Simulation summary

Within r2SCAN+rVV10, C16H12BrMnN2O3S (P-1) is found to have a computed smallest valence-to-conduction band separation at the same k-point of 1.55 eV. UK5Se5 (C2/m) was studied in HSE06, where its computed smallest valence-to-conduction band separation at the same k-point equals 2.02 eV. Within r2SCAN+rVV10, Dy2SmNa3Se6 (C2/m) (remark: 4f levels left out) is found to have a computed smallest valence-to-conduction band separation at the same k-point of 2.59 eV. Within HSE06, Nd4NaN2I7 (Pna21) (remark: 4f levels left out) is found to have a computed smallest valence-to-conduction band separation at the same k-point of 3.60 eV, a computed band-gap energy (incl. SOC) of 3.42 eV and a computed smallest direct gap including spin–orbit coupling (SOC) of 3.43 eV. ZrIBr (P21/m) was studied in HSE06, where its computed smallest valence-to-conduction band separation at the same k-point equals 0.71 eV, its computed band-gap energy (incl. SOC) equals 0.60 eV and its computed smallest direct gap including spin–orbit coupling (SOC) equals 0.72 eV. CeSr2S4 (Pbam) was studied in r2SCAN+rVV10, where its computed smallest valence-to-conduction band separation at the same k-point equals 1.36 eV. BaP8 (P-1) was studied in GW (G₀W₀@r2SCAN), where its computed smallest valence-to-conduction band separation at the same k-point equals 1.90 eV, its QP weight at the VBM equals 0.75, its quasiparticle weight at the conduction band minimum equals 0.77, its computed band-gap energy (incl. SOC) equals 1.56 eV and its computed smallest direct gap including spin–orbit coupling (SOC) equals 1.90 eV. Sr2InTiS5 (Cmc21) was studied in HSE06, where its computed smallest valence-to-conduction band separation at the same k-point equals 2.52 eV. PuLi2K2O4 (C2/m) was studied in HSE06, where its computed smallest valence-to-conduction band separation at the same k-point equals 3.61 eV. Within HSE06, AlBiSr2O6 (P21/c) is found to have a computed smallest valence-to-conduction band separation at the same k-point of 2.39 eV, a computed band-gap energy (incl. SOC) of 2.42 eV and a computed smallest direct gap including spin–orbit coupling (SOC) of 2.42 eV. Within HSE06, Li3Ni2C4O12 (P1) is found to have a computed smallest valence-to-conduction band separation at the same k-point of 1.63 eV. Within HSE06, Bi2CaLi4 (R-3m) is found to have a computed smallest valence-to-conduction band separation at the same k-point of 1.43 eV, a computed band-gap energy (incl. SOC) of 0.36 eV and a computed smallest direct gap including spin–orbit coupling (SOC) of 0.81 eV. RhOF (P21) was studied in HSE06, where its computed smallest valence-to-conduction band separation at the same k-point equals 1.66 eV. Ag2F5 (C2/m) was studied in r²SCAN, where its computed smallest valence-to-conduction band separation at the same k-point equals 0.39 eV. Within HSE06, Fe2Na2Cl7 (P21) is found to have a computed smallest valence-to-conduction band separation at the same k-point of 2.94 eV. Within HSE06, C32H20Cl4Cu2N2O8 (C2/m) is found to have a computed smallest valence-to-conduction band separation at the same k-point of 3.90 eV.